Compound	Symmetry	Case	Method	Result
CsCaH3	Pm-3m	+2% biaxial strain in the (111) plane, other dimensions held	PBEsol	hole eff. mass (directional harmonic avg.) 0.760 mₑ
Al3BP2As2	Pmm2, No. 25	-	HSE06	calculated direct band gap 1.444 eV
Zr6BiSb	P-6m2, No. 187	-	SevenNet-l3i5 (machine-learned potential)	lowest zone-centre optic mode frequency (negative when imaginary) 27.82 1/cm
MoTe2	-	two-dimensional structure, +2% biaxial strain in its plane	LDA	ionization energy 5.24 eV
ordered AlP0.5As0.5	R3m, No. 160	-0.5% biaxial strain in the (0001) plane	PBE+D3	calculated direct band gap 2.263 eV
Sn2TiS6	-	two-dimensional structure	PBE	electron affinity 6.26 eV
IrGe	Pnma, No. 62	+0.5% biaxial strain in the (001) plane	LDA	average DOS within approximately ±0.2 eV of the Fermi level 0.546 states/eV per atom
Na3GaO3	C2/m	-	PBE	electron effective mass m* 0.36 mₑ